Calculated properties

monolayer TaOClI in the NbOI₂ structure, Cl on the upper side and I on the lower side, geometry optimization started from a polar phase
functional: GGA-PBEsol
remark: not checked against measurements; it has no polar well
lattice constant along the metal-oxygen chain axis: 3.851 Å
lattice constant along the halogen-bridged axis: 7.061 Å
thickness between its outer atomic planes: 4.22 Å
metal dimerization (long minus short metal-metal distance across the halogen bridges): 1.079 Å
electrostatic potential step (vacuum above minus below): -0.978 V